Simulation summary

bare CoSi2(111), ending in a Si-Co-Si trilayer, surface Co atom (bonded to 7 Si, and to Cl of the adsorbate; 0.5 Å below the adsorbate-free surface's top heavy atom) beside reacted SiH3Cl (split into SiH3 (on Co and Si) and Cl (on Co and Si)), coverage 0.91 per nm² by PBEsol ΔSCF on r2SCAN+rVV10 geometries (remark: its lab check passed, but had no case like this; its calibration, in a metal, may not carry over; other products may be lower) -> Co 2p3/2 core-electron binding energy (CEBE) from EF on a scale anchored to one measured line 778.30 eV
bare (0001)-oriented cobalt surface, surface Co atom (bonded to 9 Co, and to F and Mo of the adsorbate; level with the adsorbate-free surface's top heavy atom) beside reacted MoF6 (split into F5Mo (on Co) and F (on Co)), at a coverage of 1.19/nm² by r2SCAN ΔSCF on r2SCAN+rVV10 geometries (remark: its lab check passed, but had no case like this; its calibration, in a metal, may not carry over; other products may be lower; about the mean of a spin-split line) -> Co 2p3/2 core-electron binding energy (CEBE) from EF on a scale anchored to one measured line 778.33 eV
O-covered Mo(110) (0.50 ML, threefold sites, 2×1), Co atom (bonded to 7 C) of intact adsorbed CoCp(CO)2, at a coverage of 0.89/nm² by r2SCAN ΔSCF on r2SCAN+rVV10 geometries (remark: its lab check passed, but had no case like this; its calibration, in a metal, may not carry over; less sure for a transition metal in a compound) -> Co 2p3/2 core-electron binding energy (CEBE) from EF on a scale anchored to one measured line 779.24 eV